Simulation summary

Within DFT (r2SCAN), Sr₂LaCu₂GaO₇ (space group Ima2, No. 46) (T/K = 300) is found to have a phonon frequency below which 50% of the heat is carried of 58 cm-1 and a phonon frequency below which 90% of the heat is carried of 328 cm-1.
Within r²SCAN+rVV10, K2NaInP2 (space group Ibam) (at 300 K) is found to have a phonon frequency below which 50% of the heat is carried of 42 cm-1 and a phonon frequency below which 90% of the heat is carried of 120 cm-1.